1. Mn2Pd3Ag [P4/mmm]: r2SCAN ρλ along the worst axis 36.9 ×10⁻¹⁶ Ω m²
2. AsPO4 [Pnma]: GW (G₀W₀@r2SCAN) theoretical energy band gap 7.86 eV
3. orthorhombic Sn$_{4}$La [Imma]: r2SCAN ε′(633 nm) -17, absorptive part ε$_{2}$ of the complex permittivity for 633 nm light 23
4. orthorhombic ZnFe$_{2}$Cr [Cmmm]: r2SCAN average interband ε₂ between 800 and 2500 nm 44
5. LaNi2Cu10 [Fmmm]: r2SCAN average volume of lanthanum atoms by Bader partitioning 19.4 Å3, average volume of nickel atoms by Bader partitioning 12.2 Å3, average volume of copper atoms by Bader partitioning 12.7 Å3
6. tetragonal RhNb$_{5}$Ta$_{4}$ [P4/mmm]: r2SCAN Ta 5d PDOS per atom integrated over occupied states 3.9, DOS-weighted average of E − E$_{F}$ over occupied Ta 5d states -1.72 eV, Nb 4d PDOS per atom integrated over occupied states 4.3, DOS-weighted average of E − E$_{F}$ over occupied Nb 4d states -1.95 eV, Rh 4d PDOS per atom integrated over occupied states 8.2, DOS-weighted average of E − E$_{F}$ over occupied Rh 4d states -3.27 eV
7. Li2SiF6 [P42/mnm]: r2SCAN shifted to the HSE06 gap direct absorption onset at α = 1 μm⁻¹ 11.38 eV, theoretical E$_{onset}$ − E$_{g}$ 0.56 eV, direct absorption onset at α = 10 μm⁻¹ 11.82 eV, direct-transition absorption coefficient α(589 nm) 0.00 per μm, η$_{max}$ of an ideal 0.5 μm thick solar cell (direct transitions only) 0.0 %
8. monoclinic CdTl$_{3}$Br$_{6}$ [P2$_{1}$/c]: r2SCAN+rVV10 principal component of the electric field gradient at the cadmium site 1.45 ×10²¹ V/m², EFG asymmetry parameter η at the Cd site 0.56
9. KAgZrF6 [P312]: HSE06 theoretical smallest direct band-gap energy E$_{g}$,dir 5.44 eV, theoretical SOC-corrected band gap 5.31 eV
10. monoclinic MgSnAs$_{2}$O$_{8}$ [C2/m]: r2SCAN conduction-band density-of-states effective mass 0.40 m₀, conduction band effective density of states N$_{c}$ at 300 K 6.3e+18 cm⁻³, ΔE to next CB 2.68 eV, hole effective mass m$_{h}$* 2.4 m₀, valence-band density-of-states effective mass 5.3 m₀, valence-band effective DOS at 300 K 3e+20 cm⁻³
11. TlBa2NpF8 [I-4m2]: r2SCAN shifted to the HSE06 gap direct absorption onset at α = 1 μm⁻¹ 3.64 eV, theoretical E$_{onset}$ − E$_{g}$ 0.32 eV, direct absorption onset at α = 10 μm⁻¹ 6.82 eV, direct-transition absorption coefficient α(589 nm) 0.00 per μm, η$_{max}$ of an ideal 0.5 μm thick solar cell (direct transitions only) 0.9 %
12. B1 thorium monoantimonide: r2SCAN+rVV10 average net Bader charge per Th atom 1.71 e, average net Bader charge per Sb atom -1.71 e
13. orthorhombic Pt$_{2}$MgY$_{2}$ [Immm]: r2SCAN DOS at the Fermi level (SOC included) 0.63 per eV per atom, SOC-corrected cohesive energy 5.11 eV per atom
14. SrSn2Se4 [Pnma]: r2SCAN+rVV10 average electron effective mass 0.67 m₀
15. tetragonal Zn$_{9}$Pd$_{2}$La [I4$_{1}$/amd]: r2SCAN mean atomic volume 16.0 Å³/atom
16. hexagonal AlZnSc [P6$_{3}$/mmc]: r2SCAN average volume of scandium atoms by Bader partitioning 12.1 Å3, average volume of zinc atoms by Bader partitioning 24.1 Å3, average volume of aluminum atoms by Bader partitioning 16.7 Å3
17. η-carbide-type Ni$_{2}$Ti$_{4}$O: r2SCAN unscreened plasma energy of the conduction electrons 1.80 eV, energy of the lowest plasmon mode 14.70 eV, absorptance averaged over the solar spectrum in the opaque limit 46 %, luminous transmittance of a 10 nm thick film 21 %, average interband ε₂ between 800 and 2500 nm 35
18. monoclinic In$_{3}$MgBa$_{6}$ [P2$_{1}$/m]: r2SCAN magnetic moment per atom 0.00 μB per atom
19. trigonal NbNpBaO$_{6}$ [P$\bar{3}$1c]: r2SCAN ab-plane hole mass 5.4 m₀
20. monoclinic Cu$_{2}$Pd$_{3}$Mg$_{2}$ [C2/m]: r2SCAN imaginary part of the interband dielectric function at 0.5 eV 63, imaginary part of the interband dielectric function at 0.75 eV 25, imaginary part of the interband dielectric function at 1 eV 12, imaginary part of the interband dielectric function at 1.25 eV 10, imaginary part of the interband dielectric function at 1.5 eV 11, imaginary part of the interband dielectric function at 2 eV 12
21. monoclinic scandium tantalate (ScTaO$_{4}$) [P2$_{1}$/c]: r2SCAN shifted to the HSE06 gap direct absorption onset at α = 1 μm⁻¹ 4.76 eV, theoretical E$_{onset}$ − E$_{g}$ 0.55 eV, direct absorption onset at α = 10 μm⁻¹ 5.39 eV, direct-transition absorption coefficient α(589 nm) 0.00 per μm, η$_{max}$ of an ideal 0.5 μm thick solar cell (direct transitions only) 0.0 %
22. Cr5MnIr6 [Immm]: r2SCAN formation energy per atom -0.29 eV per atom
23. hexagonal InScO$_{3}$ [P6$_{3}$/mmc]: r2SCAN conduction-band effective mass parallel to the ab plane 0.33 m₀, m$_{e}$* along c 0.32 m₀
24. tetragonal In$_{4}$Pt$_{4}$Pd$_{5}$ [I4/m]: r2SCAN R(450 nm) 52 %, R(550 nm) 56 %, R(633 nm) 61 %, R(650 nm) 62 %